First-principles data

Compound  Symmetry  Method  Formation energy [eV per atom]
monoclinic RhIn$_{5}$Te$_{3}$O$_{18}$  C2  r2SCAN+rVV10  -1.55